Simulation summary

Calculations on ordered Ga0.5Al0.5N (P3m1) with Boltzmann equation in r2SCAN yield a ratio of coherence conductivity κc to total lattice thermal conductivity κL at 300 K (BTE with the r2SCAN functional) of 0.03 %, a ratio of κL in the most conductive direction to that in the least conductive at 300 K (Boltzmann transport, r²SCAN) of 1.60, a minimum principal component of κph(300 K) from the BTE at the r²SCAN level of 132.81 W/mK, a mean relative phonon linewidth at 300 K (r2SCAN) of 0.3 % and a BTE-calculated mean phonon thermal conductivity κph at 300 K using the r²SCAN functional of 186.23 W/mK.

With r²SCAN, we obtain for CoTi2Se4 (C2/m) a ρ_calc of 5.88 g/cc, an energy relative to competing phases of 25 meV/atom, a cohesive energy of 4.55 eV per atom and a D(EF) of 0.46 per eV per atom.

With r2SCAN+rVV10, we obtain for LiBa2CuN2 (P42/mnm) a K0 of 60 GPa.

With BSE on r2SCAN, we obtain for K2Ca(CO3)2 (R-3m) a C K-edge linear dichroism of 26.20 Mb and an E_CBM − E_peak for the first C K-edge XANES peak (BSE) of 6.1 eV.